{"compound": "HgBa2Ca2Cu3O8", "space_group": "P4/mmm", "system": "+1.6% uniaxial strain along [100]", "method": "PBEsol", "theoretical VBM–CBM gap [eV]": 0.0}
{"compound": "CoMnNbSc", "space_group": "P4mm", "system": "lattice fixed to that of ScVMnCo", "method": "PBE", "theoretical VBM–CBM gap [eV]": 0.0}
{"compound": "AuGaSe2", "space_group": "P3m1", "method": "TPSS", "theoretical VBM–CBM gap [eV]": 0.0}
{"compound": "GaInBi2O6", "space_group": "R3", "method": "revTPSS", "theoretical VBM–CBM gap [eV]": 1.7}